Simulation summary

1. bare GaN(10-10), surface Ga atom (bonded to 3 N, and to N of the adsorbate; level with the adsorbate-free surface's top heavy atom; Ga-N 1.91 to 1.96 Å, Ga-adsorbate N 2.03 Å) beside the adsorbed product of the step NH3 → NH2* + H* (NH3 dissociates at a bond to H), coverage 1.01 per nm²: HSE06 ΔSCF on r2SCAN+rVV10 geometries (remark: its lab check passed, but had no case like this; its calibration, in a metal, may not carry over; the product may have lower forms) Ga 2p3/2 binding energy (referenced to the vacuum level of the adsorbate-free surface, calibrated to one measured line) 1122.38 eV
2. hydroxylated β-Ga2O3(010), with 5.8 terminal OH and 5.8 bridging OH per nm², surface Ga atom (bonded to 5 O, and to O of the adsorbate; 1.8 Å below the adsorbate-free surface's top heavy atom) beside the adsorbed product of the step O-GaMe2* + O3 → O-GaMe(OOOMe)* (earlier: GaMe3 binds at O-H and loses Me as CH4), coverage 0.73 per nm²: r2SCAN ΔSCF on r2SCAN+rVV10 geometries (remark: its lab check passed, but had no case like this; its calibration, in a metal, may not carry over; the product may have lower forms) Ga 2p3/2 binding energy (referenced to the vacuum level of the adsorbate-free surface, calibrated to one measured line) 1122.31 eV